| Crystal | Symmetry | System | Method | Computed band gap [eV] |
|---|---|---|---|---|
| Ag₂MgGeTe₄ | I-42m, tetragonal | - | GW (G0W0 from r2SCAN) | 1.0 |
| CuIn₂AsTe₂ | I-4m2, tetragonal | - | GW (G0W0 from HSE06) | 0.8 |
| CuAlSeS | I2₁2₁2₁, orthorhombic | - | GW (G0W0 from r2SCAN) | 2.8 |
| Zr₆RuBr₁₅ | Im-3m, cubic | - | hybrid DFT (HSE06) | 0.2 |
| La₂AgCuO₂Se₂ | P-4m2, tetragonal | - | GW (G0W0 from r2SCAN) | 2.5 |
| Cu₂SiSe₂S | Cmc2₁, orthorhombic | - | GW (G0W0 from r2SCAN) | 1.9 |
| K₂NiP₂ | Cmcm, orthorhombic | - | GW (G0W0 from r2SCAN) | 1.3 |
| Sr₄PSe₂ | Cmcm, orthorhombic | - | r2SCAN+rVV10 | 0.4 |
| Ce₂O₂IBr | P4mm, tetragonal | - | hybrid DFT (HSE06) | 3.4 |
| Sr₄PS₂ | Cmcm, orthorhombic | - | r2SCAN+rVV10 | 0.4 |
| tetragonal MnV₂O₄ | I4₁/a, tetragonal | - | hybrid DFT (HSE06) | 2.8 |
| CaCuScSe₃ | P2₁/m, monoclinic | - | GW (G0W0 from r2SCAN) | 1.6 |
| Bi6Cu3S10I | Pnma | on the r2SCAN structure | G0W0 from r2SCAN | 1.3 |
| RbMnFe2Cl8 | C2/m | - | hybrid DFT (HSE06) | 0.5 |
| CsLuS₂ | R-3m, rhombohedral | - | GW (G0W0 from r2SCAN) | 3.7 |
| Ac₃NiAl₂O₉ | P-3m1, trigonal | - | hybrid DFT (HSE06) | 0.7 |